* IrRuBaAs2, film, in (100) orientation,, thickness t ≈ 8 Å: DFT (LDA) workfunction 3.71 eV
* Bi2O2ClBr, neutral Br vacancy in a sheet, under -2% of biaxial strain in its plane, 24-atom cell: DFT-PBEsol vertical distance between the top and bottom atoms 5.639 Å, mean radial shift ⟨Δr⟩ of the defect's first neighbours (negative if inward) -0.002 Å, largest displacement of a host atom 0.045 Å
* YbB6(110) in Pm-3m, #221, t_film = 14.5 Å: N12-SX (remark: 4f levels left out) calculated Eg 0.00 eV; vs experiment: bulk YbB6 (Pm-3m): band gap = 0.3 eV (approximate, between B 2p valence and Yb 5d conduction states)
* AgZr4 in I4/mmm, #139, Cd_Ag, 1/5 substitution: OFR2 average DOS within approximately ±0.4 eV of the Fermi level 1.028 states/eV per atom
* In3AgAs2Te2 in P-4m2, #115, Sn_In (next to 2 As and 2 Te), 1/12 substitution: DFT-HSE06 maximum local spin moment 0.061 Bohr magnetons
* Nb6SnS8 in P-3, I substituting for S (6-fold site), 1 in 16: DFT-r2SCAN average DOS within approximately ±0.4 eV of the Fermi level 0.266 states/eV per atom
* Ga3Cr in P42/mnm, #136: DFT-r2SCAN cell length a 6.148 Å, length of lattice vector c 7.066 Å
* Nb2CSTe in P3m1, #156: SevenNet-l3i5+D3(BJ) (machine-learned potential) lowest ω_opt(Γ) (< 0 if imaginary) 60.18 cm^-1
* NbCaB4(11-20) in P6/mmm, #191, t_film = 9.3 Å: DFT-r2SCAN average nearest-neighbor distance 2.015 Å, extent of the slab's atomic coordinates along the surface normal 8.886 Å, smallest interatomic separation 1.669 Å
* Cu2BaO2 in I41/amd, #141, Re_Cu, 25% Re substitution: DFT-HSE06 calculated largest gap near EF 1.784 eV, calculated gap between the highest occupied and lowest unoccupied levels 1.784 eV
* Pb2SrSe3 in Immm, #71: DFT-PBEsol ⟨ε∞⟩ 12.59, static refractive index n(0) averaged over directions 3.549
* MoSSe in R3m, #160, two-dimensional structure, 2-layer: r2SCAN+D3(BJ) cleavage energy 0.47 J/m^2
* SnTiZr2Te8 in P2/m, #10, I_Te (next to 1 Sn, 1 Ti and 1 Zr), 1/16 substitution: HSE06+D3(BJ) average DOS within approximately ±0.4 eV of the Fermi level 0.264 states/eV per atom
* Al3CuNi2Y3 in P-62m, #189: DFT-r2SCAN average DOS within approximately ±0.2 eV of the Fermi level 0.610 states/eV per atom
* InCu4La in F-43m, #216, K_La, 1/4 substitution: DFT-r2SCAN substitution energy E_sub 2.59 eV
* MoTi4Zr2N7 in P-1, #2: DFT-HSE06 average DOS within approximately ±0.4 eV of the Fermi level 0.351 states/eV per atom